First-principles data

| crystal | space group | system | functional | remark | magnetic moment [μB per atom] |
|---|---|---|---|---|---|
| FeCo5 | P-62m | - | WC | - | 1.68 |
| Fe7Al2 | P-3m1 | under an applied pressure of 3 GPa | PBEsol+SOC | - | 1.66 |
| CoB | P63/mmc | on the lattice of PtB | PBEsol | - | 0.00 |
| Ti3Zn2Cd | Cmmm | - | LDA | - | 0.00 |
| Ca2RuZnO6 | I4/m | at the lattice parameters of Sr2RuZnO6 | r2SCAN | - | 0.20 |
| Mn4Rh4BiSb3 | P-43m | - | TM | - | 1.15 |
| kusachiite (copper bismuthate) | - | - | HISS | not the ground state | 0.14 |
| MnFePtGa | F-43m | at the lattice parameters of MnFeNiGa | PBEsol+SOC | - | 1.01 |
| Sc2Mn2NiRh3 | Fmmm | - | optB86b-vdW | - | 1.12 |
| CeZrPd2Sb2 | C2/m | - | PBEsol+SOC | - | 0.00 |
| MnCdZnO3 | P-3m1 | at the lattice parameters of MgCdZnO3 | r2SCAN | - | 0.83 |
| Na2LiFe3O6 | C2/m | - | PBEsol | - | 0.42 |
| CrAu3 | Pm-3m | - | WC | not the ground state | 0.00 |
| K2TaRuO6 | Fm-3m | - | HSE06 | not the ground state | 0.30 |
| Mn3Pt2 | P4/mmm | - | r2SCAN | not the ground state | 2.58 |
| MnFeSe2 | P-4m2 | on the lattice of MnFeS2 | HSE06 | - | 1.75 |